{"formula": "SmAu4Si2", "sg": "No. 65", "xc": "r2SCAN", "modulus of rigidity [GPa]": 35, "Young's modulus [GPa]": 96}
{"formula": "Cs6K3Al3H4F14", "sg": "No. 71", "xc": "r2SCAN", "modulus of rigidity [GPa]": 20, "Young's modulus [GPa]": 51}